Calculated properties

SrCu2GeSe4 (Pmn2_1); r²SCAN+rVV10 shifted to the HSE06 gap; refractive index na at 589 nm 3.19; refractive index along the b axis at 589 nm 3.10; refractive index n in the crystallographic c direction at λ = 589 nm 3.42
Rb3GeCl7 (P4/mbm); r²SCAN+rVV10; splitting of the top two valence bands 0.00 eV
Ra2SrReO6 (R-3); r²SCAN; average QTAIM charge of Ra 1.63 e; average QTAIM charge of Sr 1.57 e; average QTAIM charge of Re 2.85 e; average QTAIM charge of O -1.28 e
Ca2ZnSi3 (Imm2); r²SCAN; CIE 1976 lightness 68; a* value 2; b* (CIELAB color) -4; metric chroma C*ab 5